DFT results

Q: What does PBEsol on HSE06 geometries give for substitutional lithium on the zinc site neighboring substitutional copper on the zinc site in ZnO (charge q = 0, electron spin 1, symmetry ≈ Cs)?
A: The total net spin on copper atoms is 0.79 electrons, the total net spin on lithium atoms is 0.00 electrons, the total net spin on oxygen atoms is 1.06 electrons and the total net spin on zinc atoms is 0.14 electrons.

Q: What does r²SCAN on HSE06 geometries give for interstitial copper neighboring substitutional magnesium on the hafnium site in baddeleyite-type HfO$_{2}$ (charge state 0, total spin 1/2, approximate point group C1)?
A: The total net spin on copper atoms is 0.59 electrons, the total net spin on hafnium atoms is 0.00 electrons, the total net spin on magnesium atoms is 0.00 electrons and the total net spin on oxygen atoms is 0.41 electrons.